[r2SCAN+rVV10] Ru(0001) (clean surface), reaction HfCp(NMe2)3 → C11H22HfN3* + H* (by C-H scission; HfCp(NMe2)3 = (cyclopentadienyl)tris(dimethylamido)hafnium) at a full inhibitor layer of 1,2,4-triazole (bound by triazole → C2H3N3*; 3.8 per nm²), less one molecule per cell,, lateral cell area: 1.57 nm²: reacting C-H distance at the transition state = 1.61 Å, reacting H-Ru distance at the transition state = 1.73 Å, reacting C-Ru distance at the transition state = 2.40 Å